## reaction Ni(tmeda)Cl2* → NiCl2* + tmeda* on Ni/Si-terminated NiSi(111) precovered with 2.6 Si per nm², 1.54 nm² cell, tmeda: tetramethylethylenediamine
harmonic transition-state theory on r2SCAN+rVV10//rev-vdW-DF2 results
remark: the same calculation in rev-vdW-DF2 missed its lab check on clean surfaces' barriers; an adsorbed state may be short-lived; the saddle has no imaginary mode on a rigid slab; the surface itself rearranges; DFT didn't follow the whole path; may be too fast, as any rise to the separated fragments isn't counted; may be bound too weakly, as this method favours another spin; further bonds break past the saddle
log10 of the forward rate constant in s⁻¹ (200 °C): 2.1
log10 of the forward rate constant in s⁻¹ (300 °C): 4.0
log10 of the forward rate constant in s⁻¹ (400 °C): 5.4

## the reaction CH3N* → CH2N* + H* on Al/Cu-terminated θ-CuAl2(101)
harmonic transition-state theory on rev-vdW-DF2 results
remark: this method missed its lab check on barriers
log10 of the forward rate constant in s⁻¹ (200 °C): 0.0
log10 of the forward rate constant in s⁻¹ (300 °C): 2.2
log10 of the forward rate constant in s⁻¹ (400 °C): 3.8
log10 of the backward rate constant in s⁻¹ (300 °C, per site at unit coverages): 6.5

## scission of Zr(CH₃)Cl₃* into ZrCl₃* and CH₃* on Al-terminated ZrAl₃ (110) in the D0₂₃ (ZrAl3-type) structure
harmonic transition-state theory on RPBE//rev-vdW-DF2 results
remark: the saddle has no imaginary mode on a rigid slab
log10 of the forward rate constant in s⁻¹ (200 °C): 8.9
log10 of the forward rate constant in s⁻¹ (300 °C): 9.9
log10 of the forward rate constant in s⁻¹ (400 °C): 10.5
log10 of the backward rate constant in s⁻¹ (300 °C, per site at unit coverages): 10.7

## SiH₃N(CH₃)₂* splitting into N(CH₃)₂* and SiH₃* on the (112) facet of tetragonal WSi₂, Si-terminated, with 14.5 Si per nm² preadsorbed, in-plane cell area 1.24 nm²
harmonic transition-state theory on rev-vdW-DF2 results
remark: this method missed its lab check on clean surfaces' barriers; the search may have missed a lower arrangement of the layer; may be too fast, as any rise to the separated fragments isn't counted
log10 of the forward rate constant in s⁻¹ (200 °C): 7.8
log10 of the forward rate constant in s⁻¹ (300 °C): 8.6
log10 of the forward rate constant in s⁻¹ (400 °C): 9.2
log10 of the reaction probability per collision from the gas (300 °C): -0.4

## the reaction CH3* → CH2* + H* on Si-terminated PtSi(011) (axes b < a < c) precovered with 3.8 CH3 per nm², 1.58 nm² cell
harmonic transition-state theory on r2SCAN+rVV10//rev-vdW-DF2 results
remark: the same calculation in rev-vdW-DF2 missed its lab check on clean surfaces' barriers
log10 of the forward rate constant in s⁻¹ (200 °C): -6.9
log10 of the forward rate constant in s⁻¹ (300 °C): -3.5
log10 of the forward rate constant in s⁻¹ (400 °C): -1.2
log10 of the backward rate constant in s⁻¹ (300 °C, per site at unit coverages): 2.4

## step CH₃CH₂OH* + O* → CH₃CH₂O* + OH* on Mo(110) with a preadsorbed O coverage of 10.7 nm⁻², in-plane cell area 1.12 nm²
harmonic transition-state theory on RPBE//rev-vdW-DF2 results
remark: the layer has a lower arrangement that the search missed; the layer rearranges into a higher form than its reference, and a lower one may exist
log10 of the forward rate constant in s⁻¹ (200 °C, per site at unit coverages): 3.9
log10 of the forward rate constant in s⁻¹ (300 °C, per site at unit coverages): 5.4
log10 of the forward rate constant in s⁻¹ (400 °C, per site at unit coverages): 6.4
log10 of the backward rate constant in s⁻¹ (300 °C, per site at unit coverages): 2.9

## reaction Ir(EtCp)(cod)* → Ir(EtCp)* + cod* on Ir(111) precovered with 3.7 NH per nm², 1.61 nm² cell, cod: 1,5-cyclooctadiene
harmonic transition-state theory on r2SCAN+rVV10//rev-vdW-DF2 results
remark: the same calculation in rev-vdW-DF2 missed its lab check on clean surfaces' barriers; the layer has a lower arrangement that the search missed; the search may have missed a lower arrangement of the layer; only an estimate, as no saddle converged; may be too fast, as any rise to the separated fragments isn't counted; DFT didn't follow the whole path
log10 of the forward rate constant in s⁻¹ (200 °C): -6.5
log10 of the forward rate constant in s⁻¹ (300 °C): -3.1
log10 of the forward rate constant in s⁻¹ (400 °C): -0.6
log10 of the reaction probability per collision from the gas (300 °C, if the layer doesn't block it): -9.6

## the reaction Ru(CH2CHCHCH2)(CO)3* + O* → Ru(CH2CHCHCH)(CO)3* + OH* on Ru(0001) precovered with 10.1 O per nm², 1.59 nm² cell
harmonic transition-state theory on rev-vdW-DF2 results
remark: this method missed its lab check on clean surfaces' barriers; a ligand is bound by another atom than usual; may be too fast, as any rise to the separated fragments isn't counted
log10 of the forward rate constant in s⁻¹ (200 °C, per site at unit coverages): -0.9
log10 of the forward rate constant in s⁻¹ (300 °C, per site at unit coverages): 2.1
log10 of the forward rate constant in s⁻¹ (400 °C, per site at unit coverages): 4.2

## reaction Rh(EtCp)(cod)* → Rh(cod)* + (EtCp)* on Rh(211) precovered with 11.2 H per nm², 1.78 nm² cell, cod: 1,5-cyclooctadiene
harmonic transition-state theory on RPBE//rev-vdW-DF2 results
remark: an adsorbate's ring lies on the surface, and has nearly left its metal; may be too fast, as any rise to the separated fragments isn't counted; the reactant is unbound in this method, so this means little
log10 of the forward rate constant in s⁻¹ (200 °C): 12.3
log10 of the forward rate constant in s⁻¹ (300 °C): 12.4
log10 of the forward rate constant in s⁻¹ (400 °C): 12.5

## the reaction CoCp(CO)2* → Co(cyclo[CCHCHCHCH])(CO)2* + H* on Si-terminated CoSi2(111) precovered with 6.1 Co per nm², 1.49 nm² cell
harmonic transition-state theory on optB88-vdW//rev-vdW-DF2 results
remark: the same calculation in rev-vdW-DF2 missed its lab check on clean surfaces' barriers; an adsorbed state may be short-lived; it may split as it lands; may be too fast, as any rise to the separated fragments isn't counted
log10 of the forward rate constant in s⁻¹ (200 °C): 5.9
log10 of the forward rate constant in s⁻¹ (300 °C): 7.1
log10 of the forward rate constant in s⁻¹ (400 °C): 8.0

## elementary reaction *Al(Me-amd)(C₂H₅)₂ → *Al(Me-amd)(C₂H₅) + *C₂H₅ on RuAl(110) (Al/Ru termination), Me-amd: N,N'-dimethylacetamidinate
harmonic transition-state theory on RPBE//rev-vdW-DF2 results
remark: the reactant is unbound in this method, so this means little
log10 of the forward rate constant in s⁻¹ (200 °C): 8.4
log10 of the forward rate constant in s⁻¹ (300 °C): 9.2
log10 of the forward rate constant in s⁻¹ (400 °C): 9.7

## the reaction cyclo[CH(O)CH2CH2CHCHCH2CH2CH]* → cyclo[C(O)CH2CH2CHCHCH2CH2CH]* + H* on Pt(111)
harmonic transition-state theory on RPBE//rev-vdW-DF2 results
remark: the barrier may be far too high, as the top wasn't joined to the reactant; no saddle, as the path falls straight to the products
log10 of the forward rate constant in s⁻¹ (200 °C): 11.7
log10 of the forward rate constant in s⁻¹ (300 °C): 12.0
log10 of the forward rate constant in s⁻¹ (400 °C): 12.3
log10 of the backward rate constant in s⁻¹ (300 °C, per site at unit coverages): 2.4

## the reaction PCH3* → CH3* + P* on Al/Cu-terminated η2-CuAl(001) (axes b < c < a)
harmonic transition-state theory on rev-vdW-DF2 results
remark: this method missed its lab check on barriers
log10 of the forward rate constant in s⁻¹ (200 °C): 2.0
log10 of the forward rate constant in s⁻¹ (300 °C): 3.9
log10 of the forward rate constant in s⁻¹ (400 °C): 5.3
log10 of the backward rate constant in s⁻¹ (300 °C, per site at unit coverages): -2.1

## SiHCl₃* → SiCl₃* + H* on Co-precovered Co/Si-terminated CoSi(100) (20.5 Co/nm²), in-plane cell area 1.17 nm²
harmonic transition-state theory on rev-vdW-DF2 results
remark: this method missed its lab check on clean surfaces' barriers; it may split as it lands; the path may rise further; only an estimate, as no saddle converged; may be too fast, as any rise to the separated fragments isn't counted; further bonds break past the saddle
log10 of the forward rate constant in s⁻¹ (200 °C): 8.2
log10 of the forward rate constant in s⁻¹ (300 °C): 8.9
log10 of the forward rate constant in s⁻¹ (400 °C): 9.3

## the reaction Hf(NH2)F4* → Hf(HF)(NH)F3* on Hf/N-terminated HfN(100)
harmonic transition-state theory on rev-vdW-DF2 results
remark: this method missed its lab check on barriers
log10 of the forward rate constant in s⁻¹ (200 °C): -12.2
log10 of the forward rate constant in s⁻¹ (300 °C): -7.7
log10 of the forward rate constant in s⁻¹ (400 °C): -4.5
log10 of the backward rate constant in s⁻¹ (300 °C): 11.3

## reaction Al(C2H5)2(EtCp)* → Al(C2H5)(EtCp)* + C2H5* on Al/Ir-terminated IrAl(110)
harmonic transition-state theory on r2SCAN+rVV10//rev-vdW-DF2 results
remark: the same calculation in rev-vdW-DF2 missed its lab check on barriers; an adsorbate's ring lies on the surface, and has nearly left its metal
log10 of the forward rate constant in s⁻¹ (200 °C): 8.8
log10 of the forward rate constant in s⁻¹ (300 °C): 9.6
log10 of the forward rate constant in s⁻¹ (400 °C): 10.2
log10 of the backward rate constant in s⁻¹ (300 °C, per site at unit coverages): 7.0

## the reaction Me-amd* → CH3CNCH3* + CH3N* on Al-terminated Ni2Al3(10-11), Me-amd: N,N'-dimethylacetamidinate
harmonic transition-state theory on r2SCAN+rVV10//rev-vdW-DF2 results
remark: the same calculation in rev-vdW-DF2 missed its lab check on barriers
log10 of the forward rate constant in s⁻¹ (200 °C): 5.9
log10 of the forward rate constant in s⁻¹ (300 °C): 7.0
log10 of the forward rate constant in s⁻¹ (400 °C): 7.8
log10 of the backward rate constant in s⁻¹ (300 °C, per site at unit coverages): 1.8

## SiCl₂I₂* → SiClI₂* + Cl* on Si-terminated ZrSi₂(021) (c < a < b)
harmonic transition-state theory on RPBE//rev-vdW-DF2 results
remark: the path may rise further; only an estimate, as no saddle converged; the reactant is unbound in this method, so this means little
log10 of the forward rate constant in s⁻¹ (200 °C): 11.4
log10 of the forward rate constant in s⁻¹ (300 °C): 11.5
log10 of the forward rate constant in s⁻¹ (400 °C): 11.5

## AlClF₂* → AlF₂* + Cl* on the Al-terminated NiAl(100) surface
harmonic transition-state theory on r2SCAN+rVV10//rev-vdW-DF2 results
remark: the same calculation in rev-vdW-DF2 missed its lab check on barriers
log10 of the forward rate constant in s⁻¹ (200 °C): 8.4
log10 of the forward rate constant in s⁻¹ (300 °C): 9.2
log10 of the forward rate constant in s⁻¹ (400 °C): 9.8
log10 of the backward rate constant in s⁻¹ (300 °C, per site at unit coverages): 9.7
log10 of the reaction probability per collision from the gas (300 °C): 0.0

## reaction Hf(CH3)2Cp2* → Hf(cyclo[CCHCHCHCH])(CH3)2(Cp)* + H* on Si-terminated HfSi(210) (axes b < c < a)
harmonic transition-state theory on RPBE//rev-vdW-DF2 results
log10 of the forward rate constant in s⁻¹ (200 °C): 1.4
log10 of the forward rate constant in s⁻¹ (300 °C): 3.4
log10 of the forward rate constant in s⁻¹ (400 °C): 4.8
log10 of the reaction probability per collision from the gas (300 °C): -15.5

## reaction MoO(OH)Cl₂* + H* → MoOCl₂* + H₂O* on Mo/Si-terminated tetragonal MoSi₂(110)
harmonic transition-state theory on r2SCAN+rVV10//rev-vdW-DF2 results
remark: the same calculation in rev-vdW-DF2 missed its lab check on barriers; the saddle is only one stage's, and another may be higher; DFT didn't follow the whole path
log10 of the forward rate constant in s⁻¹ (200 °C, per site at unit coverages): -2.2
log10 of the forward rate constant in s⁻¹ (300 °C, per site at unit coverages): 0.4
log10 of the forward rate constant in s⁻¹ (400 °C, per site at unit coverages): 2.2
log10 of the backward rate constant in s⁻¹ (300 °C, per site at unit coverages): 4.3

## SiH₂SiH₂(ads) → 2 SiH₂(ads) on Mo₃Si(110) (Si-terminated) with a preadsorbed O coverage of 5.9 nm⁻², in-plane cell area 1.35 nm²
harmonic transition-state theory on optB88-vdW//rev-vdW-DF2 results
remark: the same calculation in rev-vdW-DF2 missed its lab check on clean surfaces' barriers; an adsorbate has partly split; the saddle has no imaginary mode on a rigid slab; the layer rearranges into a higher form than its reference, and a lower one may exist
log10 of the forward rate constant in s⁻¹ (200 °C): 9.0
log10 of the forward rate constant in s⁻¹ (300 °C): 9.6
log10 of the forward rate constant in s⁻¹ (400 °C): 10.1